With r2SCAN+rVV10, we obtain for Y₂SiO₅(001) covered by Pt(001) (remark: this method failed a lab check: a work of adhesion's change between two substrates) an interfacial work of separation of 1.21 J/m2, a work of adhesion (capped at twice the metal surface energy) of 1.21 J/m2 and a contact angle (CA) of 121 degrees. Calculations on P213 FeSi(110) on F-43m TaRuSb(110) with r2SCAN+rVV10 yield an interfacial work of separation of 4.47 J/m2, a shortest nearest-neighbor distance across the interface of 2.40 angstrom and an interface dipole barrier of 1.47 eV. Calculations on V₂AlC(0001)/ZnO(112̄0) with r2SCAN+rVV10 (remark: this method failed a lab check: work of separation) yield an interfacial work of separation of 3.89 J/m2. Calculations on Pd₃Sn(100)/TbHg(100) with r2SCAN+rVV10 yield an interfacial work of separation of 4.20 J/m2, a shortest nearest-neighbor distance across the interface of 2.64 angstrom and a contact potential difference Φ(Pd₃Sn) − Φ(TbHg) of 1.64 eV. Calculations on TiN(100)/PdSb₂(100) with r2SCAN+rVV10 yield an interfacial work of separation of 1.07 J/m2, a shortest nearest-neighbor distance across the interface of 2.84 angstrom and a contact potential difference Φ(TiN) − Φ(PdSb₂) of -1.82 eV. With r2SCAN+rVV10, we obtain for LaH₂(110)/Bi₂OS₂(001) (remark: this method failed a lab check: work of separation) an interfacial work of separation of 1.85 J/m2. Calculations on LaRu₂(111)/Pd₂Si(112̄1) with r2SCAN+rVV10 yield an interfacial work of separation of 2.77 J/m2, a shortest nearest-neighbor distance across the interface of 2.38 angstrom and a contact potential difference Φ(LaRu₂) − Φ(Pd₂Si) of -2.22 eV. With r2SCAN+rVV10, we obtain for Cs₂PtCl₆(111)/PtS₂(0001) an interfacial work of separation of 0.28 J/m2, a shortest nearest-neighbor distance across the interface of 3.62 angstrom and an interface dipole barrier of -0.40 eV. Calculations on Pd₁₃Te₃(100)/As₂Se₃(010) with r2SCAN+rVV10 (remark: this method failed a lab check: work of separation) yield an interfacial work of separation of 1.32 J/m2. Calculations on V-terminated V₃Si(001) covered by Mo(110) with r2SCAN+rVV10 yield an interfacial work of separation of 4.61 J/m2, a work of adhesion (capped at twice the metal surface energy) of 4.61 J/m2, a contact angle (CA) of 68 degrees and a metal–substrate distance of 1.59 angstrom. With r2SCAN+rVV10, we obtain for Ir₂P(110)/B₁₃C₂(011̄2) an interfacial work of separation of 4.07 J/m2, a shortest nearest-neighbor distance across the interface of 1.93 angstrom and a contact potential difference Φ(Ir₂P) − Φ(B₁₃C₂) of 0.06 eV. With r2SCAN+rVV10, we obtain for P63/mmc Pt2Si3(0001) on R-3m RbSmS2(10-14) (remark: this method failed a lab check: work of separation) an interfacial work of separation of 0.92 J/m2. With r2SCAN+rVV10, we obtain for Hf(101̄0)/CdO(100) (remark: this method failed a lab check: work of separation) an interfacial work of separation of 3.16 J/m2. With r2SCAN+rVV10, we obtain for TaMoN(001)/SrAu₂O₄(101) (remark: this method failed a lab check: work of separation) an interfacial work of separation of 2.77 J/m2. With r2SCAN+rVV10, we obtain for Pt₂Si(101)/CrB(010) an interfacial work of separation of 3.56 J/m2, a shortest nearest-neighbor distance across the interface of 2.21 angstrom and a contact potential difference Φ(Pt₂Si) − Φ(CrB) of 0.76 eV. With r2SCAN+rVV10, we obtain for ThN(100)/SiSe₂(010) (remark: this method failed a lab check: work of separation) an interfacial work of separation of 1.08 J/m2. With r2SCAN+rVV10, we obtain for ZnGeAs₂(110)/InGaP₂(100) [zincblende (110)] an interfacial work of separation of 1.76 J/m2, a distance between the closest film and substrate atoms of 2.32 angstrom and an interface dipole potential step of -0.11 eV. With r2SCAN+rVV10, we obtain for Pnma Ni2Si(100) on Pnma GeSe(100) (remark: this method failed a lab check: work of separation) an interfacial work of separation of 1.83 J/m2. With r2SCAN+rVV10, we obtain for TiSb₂(110)/BaS₃(001) (remark: this method failed a lab check: work of separation) an interfacial work of separation of 1.94 J/m2. Calculations on Fm-3m KH(100) on P42/mnm TiO2(100) with r2SCAN+rVV10 yield an interfacial work of separation of 0.25 J/m2, a shortest nearest-neighbor distance across the interface of 2.78 angstrom and an interface dipole barrier of -1.42 eV. With r2SCAN+rVV10, we obtain for Ta₂O₅(111) covered by TiAl(101) (remark: this method failed its lab check) an interfacial work of separation of 1.68 J/m2, a work of adhesion (capped at twice the metal surface energy) of 1.68 J/m2 and a contact angle (CA) of 100 degrees. With r2SCAN+rVV10, we obtain for trigonal La₂O₃(0001)/BaSiF₆(112̄0) an interfacial work of separation of 0.75 J/m2, a shortest nearest-neighbor distance across the interface of 2.49 angstrom and an interface dipole barrier of -0.53 eV. With r2SCAN+rVV10, we obtain for In(101)/NiPS₃(001) (remark: this method failed a lab check: work of separation) an interfacial work of separation of 0.40 J/m2. With r2SCAN+rVV10, we obtain for NaScO₂(0001)/YOF(0001) an interfacial work of separation of 0.30 J/m2, a shortest nearest-neighbor distance across the interface of 2.35 angstrom and an interface dipole barrier of -0.07 eV. Calculations on Th₃P₄(100)/CaTe(100) with r2SCAN+rVV10 yield an interfacial work of separation of 0.77 J/m2, a shortest nearest-neighbor distance across the interface of 2.94 angstrom and an interface dipole barrier of -0.13 eV. Calculations on t-ZrO₂(100)/ScAuSn(110) with r2SCAN+rVV10 yield an interfacial work of separation of 1.87 J/m2, a shortest nearest-neighbor distance across the interface of 2.09 angstrom and an interface dipole barrier of -2.11 eV. With r2SCAN+rVV10, we obtain for MnPt(101)/Ti₃Al(101̄0) an interfacial work of separation of 4.33 J/m2, a shortest nearest-neighbor distance across the interface of 2.61 angstrom and a contact potential difference Φ(MnPt) − Φ(Ti₃Al) of 1.44 eV. With r2SCAN+rVV10, we obtain for PdSi(011) covered by Cu₃Au(111) an interfacial work of separation of 2.71 J/m2, a work of adhesion (capped at twice the metal surface energy) of 2.71 J/m2, a contact angle (CA) of 48 degrees and a metal–substrate distance of 1.64 angstrom. Calculations on AlNbO₄(110)/cubic LaAlO₃(110) with r2SCAN+rVV10 yield an interfacial work of separation of 2.07 J/m2, a shortest nearest-neighbor distance across the interface of 1.86 angstrom and an interface dipole barrier of 0.62 eV. Calculations on MoN(101̄1) covered by Tl(0001) with r2SCAN+rVV10 yield an interfacial work of separation of 1.73 J/m2, a work of adhesion (capped at twice the metal surface energy) of 0.94 J/m2, a contact angle (CA) of 0 degrees and a metal–substrate distance of 2.25 angstrom. With r2SCAN+rVV10, we obtain for ZrO2-terminated BaZrO₃(001) covered by TiAl(101) (remark: this method failed a lab check: a work of adhesion's change between two substrates) an interfacial work of separation of 1.43 J/m2, a work of adhesion (capped at twice the metal surface energy) of 1.43 J/m2 and a contact angle (CA) of 108 degrees. Calculations on YGe(001)/BP(110) with r2SCAN+rVV10 (remark: this method failed a lab check: work of separation) yield an interfacial work of separation of 1.61 J/m2.